First-principles data

Compound & System & Theory & Remark & Dissociation energy D_0 [eV] \\
\hline
gas-phase dissociation AlCl3(SMe2)⁺ (in loosely held pieces) → AlCl3 + Me2S⁺ & - & ωB97M-V//ωB97X-D3(BJ) & not checked against measurements & 0.37 \\
the gas-phase dissociation GeH2Ph⁺ → GeH2 + Ph⁺ & - & ωB97M-V//ωB97X-D3(BJ) & not checked against measurements & 3.89 \\
gas-phase dissociation InCl3(PMe3)⁺ (in loosely held pieces) → InCl3 + PMe3⁺ & - & ωB97M-V//ωB97X-D3(BJ) & not checked against measurements & 0.41 \\
F loss from CH$_{3}$CF$_{3}$⁺ to give CH$_{3}$CF$_{2}$⁺ in the gas phase & parent molecule: 1,1,1-trifluoroethane & ωB97M-V//ωB97X-D3(BJ) & not checked against measurements & 0.84 \\
breakup of the free negative ion SiF$_{2}$I⁻ into SiF$_{2}$⁻ and I fragments & - & ωB97M-V//ωB97X-D3(BJ) & not checked against measurements & 3.73 \\
gas-phase dissociation MoCp(allyl)(CO)⁻ → Mo(allyl)(CO) + Cp⁻ & - & ωB97M-V//ωB97X-D3(BJ) & not checked against measurements; a ground state's spin is unsure & 4.07 \\
gas-phase dissociation CaMe⁺ → Ca + CH3⁺ & - & ωB97M-V//ωB97X-D3(BJ) & not checked against measurements & 5.75 \\
the gas-phase dissociation CuCp(thf)⁻ (in loosely held pieces) → CuCp⁻ + THF & thf: tetrahydrofuran & ωB97M-V//ωB97X-D3(BJ) & not checked against measurements; a structure keeps a stray imaginary mode; the ion is at best metastable; a dipole-bound anion wouldn't show in this basis & 0.26 \\
gas-phase dissociation AcOMe⁻ (in loosely held pieces) → CH3CO⁻ + OCH3 & parent molecule: methyl acetate & ωB97M-V//ωB97X-D3(BJ) & not checked against measurements; the ion is at best metastable & 3.45 \\
gas-phase dissociation RhCp(PH3)⁻ → Rh(PH3)⁻ + Cp & - & ωB97M-V//ωB97X-D3(BJ) & not checked against measurements; a ground state's spin is unsure & 3.57 \\
the gas-phase dissociation (SiMe2OMe)2O⁺ (rearranged) → (CH3)2SiOSi(CH3)2OCH3⁺ (rearranged) + OCH3 & parent molecule: 1,3-dimethoxytetramethyldisiloxane & ωB97M-V//ωB97X-D3(BJ) & not checked against measurements & 1.37 \\
the gas-phase dissociation SnF3(OH)⁻ → SnF2(OH) + F⁻ & - & ωB97M-V//ωB97X-D3(BJ) & not checked against measurements & 3.37 \\
the gas-phase dissociation InMe2(NC4H8)⁻ → InMe2⁻ + NC4H8 & ligand: pyrrolidino & ωB97M-V//ωB97X-D3(BJ) & not checked against measurements & 1.75 \\
H loss from HCHO⁺ to give HCO⁺ in the gas phase & - & ωB97M-V//ωB97X-D3(BJ) & not checked against measurements & 1.16 \\
gas-phase dissociation i-C3F7I⁻ → CF3CFI⁻ + CF3 & parent molecule: heptafluoro-2-iodopropane & ωB97M-V//ωB97X-D3(BJ) & not checked against measurements & 3.32 \\
the gas-phase dissociation SiMe(NC4H8)⁺ → Si(NC4H8) + CH3⁺ & ligand: pyrrolidino & ωB97M-V//ωB97X-D3(BJ) & not checked against measurements & 5.43 \\